AcAt3 (P63/m), (0001) surface, 12.3 Å film by r²SCAN → calculated smallest direct gap 2.804 eV
CaLa₂Pd, (100)-cut slab, about 11 Å thick (on the ordered crystal's own axes) by PBEsol → work function 2.8 eV
MnFe₃Ni (I4mm, #107) by MEAM (force field) → volume 12 Å³/atom
AgBiSTe (P4/nmm), Sn substituting for Bi, 1 in 8 by r²SCAN → density of states within about 0.4 eV of the Fermi level 0.379 states/eV per atom
Al (aluminum) (I4/mmm, #139) by PBEsol → density of states within about 0.4 eV of the Fermi level 0.392 states/eV per atom
CoPtNi₃Al₃ (P4mm, #99) by PET-OMat-S (machine-learned potential) → shear modulus (Hill average) 62.85 GPa, Young's modulus (Hill average) 168.6 GPa, elastic constant C11 212.1 GPa, elastic constant C12 153.0 GPa, elastic constant C13 165.5 GPa, elastic constant C33 201.2 GPa
ZnCd₃Se₄ (P4̄3m, #215), Hg replacing Zn, 1 in 4 by r2SCAN+D4 → calculated widest gap near the Fermi level 0.990 eV, calculated gap between filled and empty levels 0.990 eV
Y3NiAl3Ge2 (P31m), Si substituting for Ge, 1 in 6 by r²SCAN → lattice constant a 6.921 Å, lattice constant c 4.164 Å, mean distance from the doped site to its 9 nearest neighbours 2.874 Å, change in volume per atom -0.397 %
RuBC (Amm2, #38) by PBEsol → density of states within about 0.4 eV of the Fermi level 0.591 states/eV per atom, shear modulus (Hill average) 166.7 GPa, Young's modulus (Hill average) 424.0 GPa, Poisson's ratio (Hill average) 0.272, longitudinal speed of sound in a polycrystal 8.309 km/s, transverse speed of sound in a polycrystal 4.652 km/s
Rb₂LiLuCl₆ (Fm3̄m, #225), neutral vacancy on the Lu sublattice, 40-atom cell by r²SCAN → net spin moment of the cell 1 μB, largest spin moment on one atom 0.209 μB
Zr₈N₂O (C2/m, #12), (010) surface plane, 7.6 Å film by MACE-MPA-0 (machine-learned potential) → surface energy 1.9 J/m2
Al3Ga3As2Sb4 (C222) by HSE12s → density of states within about 0.4 eV of the Fermi level 0.311 states/eV per atom